formula & system & method & remark & adsorption energy (negative values indicate binding) [eV] & shift in adsorption energy vs. the clean surface (positive if weaker) [eV] \\
\hline
CH3 on Al-terminated Al3Ta(110) with 17.2 preadsorbed Al atoms per nm² & simulation cell of 1.4 nm² in the surface plane & optB88-vdW//rev-vdW-DF2 & the same calculation in rev-vdW-DF2 missed its lab check on clean surfaces; the surface itself rearranges & -1.98 & 0.16 \\